First-principles data

[r2SCAN+rVV10//rev-vdW-DF2] surface step AlCl3* + RhCl3* → AlCl4* + RhCl2* on the Al/Rh-terminated (110) face of RhAl (remark: the same calculation in rev-vdW-DF2 missed its lab check; close to its periodic image, so may depend on the cell's size; an earlier saddle may be higher; further bonds break past the saddle): activation barrier from the separately adsorbed reactants = 0.19 eV